Formula, Symmetry, System, Functional, Result
Ru-Pt compound RuPt, P4/mmm, lattice fixed to that of FeRu, PBEsol, mean distance to the nearest neighbour 2.539 Å; mean distance from the Pt site to its 12 nearest neighbours 2.549 Å
Pt2SnSi, Pmn21, "+2% biaxial strain in the (001) plane, other dimensions held", r²SCAN, mean distance to the nearest neighbour 2.550 Å; shortest distance from Pt to its first shell of neighbours 2.462 Å; longest distance from Pt to its first shell of neighbours 3.032 Å
indium arsenide (InAs), P6_3mc, lattice fixed to that of InP, LDA, mean distance to the nearest neighbour 2.520 Å; mean distance from the As site to its 4 nearest neighbours 2.521 Å
lead oxide (PbO), -, "atomically thin sheet, uniaxially strained in-plane by +1.5%, normal to a shortest lattice vector", PBE, mean distance to the nearest neighbour 2.343 Å; height between the outermost atoms 2.395 Å; shortest distance from Pb to its first shell of neighbours 2.343 Å; longest distance from Pb to its first shell of neighbours 2.361 Å; transverse strain in the plane -1.514 %
tantalum niobium silicide (Ta2NbSi6), C222, [100]–[001] shear strain: +6.75%, PBE, mean distance to the nearest neighbour 2.564 Å; shortest distance from Nb to its first shell of neighbours 2.576 Å; longest distance from Nb to its first shell of neighbours 2.852 Å
Pd5PbSi, R3m, on the lattice of Pd5PbGe, PBE, mean distance to the nearest neighbour 2.523 Å; mean distance from the Si site to its 11 nearest neighbours 2.765 Å
TiPBr, P3m1, "(0001) plane strained biaxially by -1.5%, remaining dimensions unchanged", PBE+D3(BJ), mean distance to the nearest neighbour 2.471 Å; shortest distance from Ti to its first shell of neighbours 2.373 Å; longest distance from Ti to its first shell of neighbours 2.667 Å
yttrium scandium indium nitride (Y6ScInN8), C2/m, [001]–[010] shear strain: +5.4%, PBE, mean distance to the nearest neighbour 2.360 Å; shortest distance from N to its first shell of neighbours 2.289 Å; longest distance from N to its first shell of neighbours 2.491 Å
Ni-Ag-Cu-Bi compound Ni4AgCuBi2, Pm, lattice fixed to that of Ni4AgCuSn2, PBEsol, mean distance to the nearest neighbour 2.525 Å; mean distance from the Bi site to its 12 nearest neighbours 2.703 Å
molybdenum niobium vanadium sulfide (Mo3Nb2VS12), -, "atomically thin sheet, biaxial in-plane strain ε = +3%", PBE, mean distance to the nearest neighbour 2.427 Å; height between the outermost atoms 3.075 Å; shortest distance from V to its first shell of neighbours 2.385 Å; longest distance from V to its first shell of neighbours 2.423 Å
hafnium zirconium silicide (HfZrSi4), P2/c, lattice fixed to that of HfTiSi4, PBEsol, mean distance to the nearest neighbour 2.566 Å; mean distance from the Zr site to its 10 nearest neighbours 2.731 Å
molybdenum carbide (Mo3C2), P6_3/mmc, lattice fixed to that of Ti3C2, r²SCAN, mean distance to the nearest neighbour 2.111 Å; mean distance from the Mo site to its first shell of neighbours 2.154 Å
ZrSi2N4, I-42d, lattice fixed to that of GeSi2N4, PBE, mean distance to the nearest neighbour 1.764 Å; mean distance from the Zr site to its 4 nearest neighbours 2.023 Å
zirconium vanadium carbide (ZrVC2), C2/m, "under uniaxial strain of +1.6% in the [100] direction, other dimensions fixed", r²SCAN, mean distance to the nearest neighbour 2.189 Å; shortest distance from C to its first shell of neighbours 2.163 Å; longest distance from C to its first shell of neighbours 2.344 Å
HfZrNbN3, P-3m1, "+2% uniaxial strain along [11-20], other dimensions held", PBE, mean distance to the nearest neighbour 2.242 Å; shortest distance from Zr to its first shell of neighbours 2.279 Å; longest distance from Zr to its first shell of neighbours 2.331 Å
LaTaO2S2, R-3m, lattice fixed to that of ErTaO2S2, PBEsol, mean distance to the nearest neighbour 2.267 Å; mean distance from the La site to its 8 nearest neighbours 2.720 Å
Ta2O5, Cmmm, "+1.6% biaxial strain in the (001) plane, other dimensions held", PBEsol, mean distance to the nearest neighbour 1.955 Å; shortest distance from Ta to its first shell of neighbours 1.928 Å; longest distance from Ta to its first shell of neighbours 2.231 Å
VOCl, Pmmn, "(001) plane strained biaxially by +2.25%, remaining dimensions unchanged", r2SCAN+D3(BJ), mean distance to the nearest neighbour 2.116 Å; shortest distance from V to its first shell of neighbours 1.983 Å; longest distance from V to its first shell of neighbours 2.384 Å
Ta3SiC4, P-43m, "+3% uniaxial strain along [001], other dimensions held", r²SCAN, mean distance to the nearest neighbour 2.007 Å; shortest distance from Ta to its first shell of neighbours 2.107 Å; longest distance from Ta to its first shell of neighbours 2.111 Å
2H-CuInO2, -, "(0001) plane strained biaxially by -3.6%, remaining dimensions unchanged", PBEsol, mean distance to the nearest neighbour 1.892 Å; shortest distance from O to its first shell of neighbours 1.812 Å; longest distance from O to its first shell of neighbours 1.812 Å
PbPN3, Amm2, lattice fixed to that of MoPN3, PBEsol, mean distance to the nearest neighbour 1.677 Å; mean distance from the Pb site to its 5 nearest neighbours 2.063 Å
Nb2W3C2N3, Pm, "+3% biaxial strain in the (010) plane, other dimensions held", LDA, mean distance to the nearest neighbour 2.212 Å; shortest distance from N to its first shell of neighbours 2.190 Å; longest distance from N to its first shell of neighbours 2.254 Å
scheelite NaReO4, -, lattice fixed to that of AgReO4, PBE, mean distance to the nearest neighbour 1.876 Å; mean distance from the Na site to its 8 nearest neighbours 2.662 Å
aluminum tantalum oxide (AlTaO4), Cmmm, "(100) plane strained biaxially by +2%, remaining dimensions unchanged", PBE, mean distance to the nearest neighbour 1.988 Å; shortest distance from Al to its first shell of neighbours 1.963 Å; longest distance from Al to its first shell of neighbours 2.040 Å